DFT results

strontium yttrium copper selenide SrYCuSe3 [P21/m] / PET-OMat-S (machine-learned potential) / energy of formation: -1.55 eV per atom
barium zinc chloride BaZnCl4 [Pbcn] / DFT (PBEsol) / energy of formation: -1.92 eV per atom
AgHgLiS3SnTe [P1] / r2SCAN meta-GGA / energy of formation: -0.54 eV per atom
Mg4Zr4Pd7Pt [Cm] / SevenNet-l3i5 (machine-learned potential) / energy of formation: -0.73 eV per atom
intermetallic BaRh2Zn [R-3m] / PET-OMat-S (machine-learned potential) / energy of formation: -0.27 eV per atom
titanium ruthenium boride Ti2RuB2 [P4/mbm] / SevenNet-l3i5 (machine-learned potential) / energy of formation: -0.84 eV per atom
As4Ga2In3P [Cm] / DFT-LDA (remark: doubtful: it includes the strain energy of another functional's geometry) / energy of formation: -0.26 eV per atom
CaGeO3 [C2/c] / DFT (PBEsol) / energy of formation: -2.38 eV per atom [measured: CaGeO3 (triclinic, P-1): formation enthalpy -1285.3 kJ/mol (298 K)]
inverse perovskite Ca3OSn / r2SCAN meta-GGA / energy of formation: -1.82 eV per atom
YbNi2Sn [Pm-3m] / r2SCAN meta-GGA (remark: doubtful) / energy of formation: -0.20 eV per atom
intermetallic Ti4MnIr [P4/mmm] / HSE06 hybrid DFT (remark: doubtful: it includes the strain energy of another functional's geometry) / energy of formation: -0.21 eV per atom
HfTiTe4 [Imma] / PET-OMAD-S (machine-learned potential) / energy of formation: -0.73 eV per atom
Cd2Pt2SiGe [Pmc21] / PET-OMAD-S (machine-learned potential) (remark: doubtful: it relaxed to a cell whose proportions differ from the given one's by over 8%) / energy of formation: -0.39 eV per atom
intermetallic MnAu2Ag6 [C2/m] / r2SCAN+rVV10 / energy of formation: -0.07 eV per atom
GePtSb [P21/c] / PET-MAD-S 1.6 (machine-learned potential) / energy of formation: -0.44 eV per atom
intermetallic RbLi2AcBi2 [P-3m1] / MACE-MPA-0 (machine-learned potential) / energy of formation: -0.67 eV per atom